First-principles data

C2MgN2S2 (space group P21/c) by OFR2 => calculated lowest direct band-gap energy E_dir 3.729 eV
InZnCuBa (space group No. 160) by PBEsol => room-temperature resistivity 35.4 μΩ-cm